Computed values

compound & space group & case & functional & remark & net spin moment of the cell [μB] & largest spin moment on one atom [μB] \\
\hline
Y$_{3}$Ir$_{2}$Pd & Cmmm, no. 65 & point defect Co$_{Ir}$, 25% Co & r2SCAN meta-GGA & doubtful & 1.448 & 1.638 \\